According to DFT (r2SCAN), Co3 Fe1 Mn4 (Immm, no. 71) has a magnetic moment per atom of 0.0 μ_B/atom.
At the r²SCAN+rVV10 level, Li11 Rb1 S16 Sb3 Ta1 (P-1, no. 2) shows a magnetic moment per atom of 0.0 μ_B/atom.
According to r²SCAN+rVV10, Sr5Te2S3 (P-3m1) has a magnetic moment per atom of 0.0 μ_B/atom.
At the r²SCAN+rVV10 level, B3 Hf2 Sb1 (P-3m1, no. 164) shows a magnetic moment per atom of 0.0 μ_B/atom.
At the r²SCAN+rVV10 level, Ca1 Co1 Si1 (P4/nmm, no. 129) shows a magnetic moment per atom of 0.0 μ_B/atom.
At the DFT (r2SCAN) level, Ca2 O2 Zr1 (P4/nmm, no. 129) shows a magnetic moment per atom of 0.0 μ_B/atom.
According to r²SCANh, CuZn6Be6GeS14 (R3) has a magnetic moment per atom of 0.0 μ_B/atom.
According to DFT (r2SCAN), Cs1 O5 Ti2 Tl1 (P2_1/c, no. 14) has a magnetic moment per atom of 0.0 μ_B/atom.